Computed values

B3LYP-D4/C-PCM predicts that the second intermediate formed as aqueous H₂SO₅ oxidizes the Si-Ge bond of SiH(OH)₂-GeH₃ (cluster model of SiGe) (3 further explicit waters, etchant at 1 mol/L, its parts already together, multistep oxidation; at this point: adduct) has a Si-Ge distance (bond to the leaving group) of 2.400 Å.

B3LYP-D4/C-PCM gives the third saddle point in the aqueous-phase reaction of F⁻ with the Si-Ge bond of Si(OH)₂F-GeH₃ (SiGe cluster model) (3 further explicit waters, etchant at 1 mol/L, associative path; at this point: H transfer) a Si-Ge distance (bond to the leaving group) of 4.119 Å and a magnitude of the imaginary frequency of 1140 cm-1.

B3LYP-D4/C-PCM gives the second transition state in the aqueous oxidation of the Si-Ge bond of Si(OH)3-Ge(SiH3)3 (a cluster model of SiGe) by H2O2 (3 further explicit waters, etchant at 1 mol/L, multistep oxidation; at this point: Ge-O forms, Si-Ge breaks, O-O breaks and 2 H transfers) a Si-Ge distance (bond to the leaving group) of 2.606 Å and a magnitude of the imaginary frequency of 302 cm-1.

B3LYP-D4/C-PCM predicts that the first saddle point along the Si–Ge bond-breaking path for SiH₂(GeH₃)-GeH₃ (SiGe cluster model) + H2O in the aqueous phase (6 further explicit waters, in pure water, associative path; at this point: Si-O forms and 2 H transfers) has a Si-Ge distance (bond to the leaving group) of 2.392 Å, a magnitude of the imaginary frequency of 511 cm-1, a Si-O distance (forming bond) of 1.898 Å and an angle between the forming bond and the bond to the leaving group of 95 degrees.

B3LYP-D4/C-PCM predicts that the first intermediate in the aqueous cleavage of the Si-Ge bond of Si(OH)2F-GeH3 (a cluster model of SiGe) by HF2⁻ (3 further explicit waters, etchant at 1 mol/L, associative path; at this point: adduct) has a Si-Ge distance (bond to the leaving group) of 2.400 Å.

B3LYP-D4/C-PCM gives the second transition state of Si-Ge bond rupture in the wet etching of SiGe by aqueous HF₂⁻ (cluster model Si(GeH₃)(OH)F-GeH₃) (3 further explicit waters, etchant at 1 mol/L, associative path; at this point: Si-Ge breaks) (remark: the vibrations don't confirm a saddle) a Si-Ge distance (bond to the leaving group) of 3.414 Å and a magnitude of the imaginary frequency of 22 cm-1.

B3LYP-D4/C-PCM predicts that the second transition state in the aqueous oxidation of the Si-Ge bond of Si(OH)-Ge at a corner of a ten-atom cage cut from silicon and capped with H, as on a (111) face, with Si elsewhere (a cluster model of SiGe) by peracetic acid (3 further explicit waters, etchant at 1 mol/L, multistep oxidation; at this point: Ge-O forms, Si-Ge breaks and O-O breaks) has a Si-Ge distance (bond to the leaving group) of 2.493 Å and a magnitude of the imaginary frequency of 352 cm-1.

B3LYP-D4/C-PCM gives the second intermediate in the aqueous oxidation of the Si-Ge bond of Si(GeH3)(OH)F-GeH3 (a cluster model of SiGe) by HO2⁻ (3 further explicit waters, etchant at 1 mol/L, multistep oxidation; at this point: with the bond broken and a new group on the center) a Si-Ge distance (bond to the leaving group) of 5.495 Å.

B3LYP-D4/C-PCM gives the second intermediate in the aqueous cleavage of the Si-Ge bond of Si(OH)2-Ge on an edge of a ten-atom cage cut from silicon and capped with H, as on a (100) face, with Si elsewhere (a cluster model of SiGe) by water (3 further explicit waters, in pure water, associative path; at this point: with the bond broken and a new group on the center) a Si-Ge distance (bond to the leaving group) of 4.170 Å.

B3LYP-D4/C-PCM gives the first transition state in the aqueous cleavage of the Si-Ge bond of Si(OH)-Ge at a corner of a ten-atom cage cut from silicon and capped with H, as on a (111) face, with Si elsewhere (a cluster model of SiGe) by HF2⁻ (3 further explicit waters, etchant at 1 mol/L, associative path; at this point: Si-F forms) a Si-Ge distance (bond to the leaving group) of 2.465 Å, a magnitude of the imaginary frequency of 124 cm-1, a Si-F distance (forming bond) of 2.195 Å and an angle between the forming bond and the bond to the leaving group of 174 degrees.

B3LYP-D4/C-PCM gives the third transition state in the aqueous cleavage of the Si-Ge bond of SiH2(GeH3)-GeH3 (a cluster model of SiGe) by OH⁻ (2 further explicit waters, etchant at 1 mol/L, associative path; at this point: H transfer) a Si-Ge distance (bond to the leaving group) of 4.103 Å and a magnitude of the imaginary frequency of 1306 cm-1.

B3LYP-D4/C-PCM predicts that transition state 3 of the Si(GeH₃)(OH)₂-GeH₃ + OH⁻ reaction in water (Si–Ge scission pathway, cluster model of SiGe) (no further explicit waters, etchant at 1 mol/L, associative path; at this point: H transfer) has a Si-Ge distance (bond to the leaving group) of 4.133 Å and a magnitude of the imaginary frequency of 1390 cm-1.

B3LYP-D4/C-PCM predicts that the first TS in the Si-Ge bond-breaking reaction of OH⁻(aq) with the SiGe model cluster SiH₂(GeH₃)-GeH₃ (4 further explicit waters, etchant at 1 mol/L, associative path; at this point: Si-O forms) has a Si-Ge distance (bond to the leaving group) of 2.386 Å, a magnitude of the imaginary frequency of 115 cm-1, a Si-O distance (forming bond) of 2.322 Å and an angle between the forming bond and the bond to the leaving group of 83 degrees.

B3LYP-D4/C-PCM predicts that the first intermediate species in the mechanism by which NH₂O⁻ splits the Si–Ge linkage of Si(GeH₃)₃–GeH₃ (a molecular cluster model of SiGe) in water (3 further explicit waters, etchant at 1 mol/L, associative path; at this point: adduct) has a Si-Ge distance (bond to the leaving group) of 2.396 Å, a Si-O distance (new bond) of 1.882 Å and an angle between the new bond and the bond to the leaving group of 94 degrees.

B3LYP-D4/C-PCM gives the second transition state in the aqueous cleavage of the Si-Ge bond of Si(OH)2-Ge on an edge of a ten-atom cage cut from silicon and capped with H, as on a (100) face, with Si elsewhere (a cluster model of SiGe) by OH⁻ (3 further explicit waters, etchant at 1 mol/L, associative path; at this point: Si-Ge breaks) a Si-Ge distance (bond to the leaving group) of 3.004 Å and a magnitude of the imaginary frequency of 57 cm-1.

B3LYP-D4/C-PCM predicts that the first intermediate in the aqueous cleavage of the Si-Ge bond of SiH(GeH₃)₂-GeH₃ (a cluster model of SiGe) by HF₂⁻ with NH₄⁺ (3 further explicit waters, etchant at 1 mol/L, its parts already together, associative path; at this point: adduct) has a Si-Ge distance (bond to the leaving group) of 2.552 Å, a Si-F distance (new bond) of 1.871 Å and an angle between the new bond and the bond to the leaving group of 175 degrees.

B3LYP-D4/C-PCM gives the first intermediate along the aqueous pathway for HF cleavage of the Si-Ge bond of SiH(OH)₂-GeH₃ with H₃O⁺ present (SiGe cluster) (3 further explicit waters, etchant at 1 mol/L, its parts already together, associative path; at this point: adduct) a Si-Ge distance (bond to the leaving group) of 2.491 Å, a Si-F distance (new bond) of 1.738 Å and an angle between the new bond and the bond to the leaving group of 179 degrees.

B3LYP-D4/C-PCM gives the third transition state in the aqueous oxidation of the Si-Ge bond of Si(OH)3-Ge(GeH3)3 (a cluster model of SiGe) by peracetic acid (3 further explicit waters, etchant at 1 mol/L, multistep oxidation; at this point: Ge-O forms, Si-Ge breaks, O-O breaks and H transfer) a Si-Ge distance (bond to the leaving group) of 2.478 Å and a magnitude of the imaginary frequency of 427 cm-1.

B3LYP-D4/C-PCM predicts that the third intermediate (INT3) in the aqueous cleavage of the Si-Ge bond of SiF₃-Ge(GeH₃)₃, a cluster model of SiGe, by the OH⁻ anion (3 further explicit waters, etchant at 1 mol/L, associative path; at this point: with the bond broken and a new group on the center) has a Si-Ge distance (bond to the leaving group) of 4.713 Å.